| Formula | Functional | Remark | Shortest C-Ti distance (adsorbate C, surface Ti) [Å] | Shortest H-Ti distance (adsorbate H, surface Ti) [Å] | Internal C-C bond length of the adsorbate [Å] |
|---|---|---|---|---|---|
| CH3CHCH3 on Si/Ti-terminated Ti5Si3(0001) | rev-vdW-DF2 | the program warned about an electronic state | 2.39 | 2.03 | 1.55 |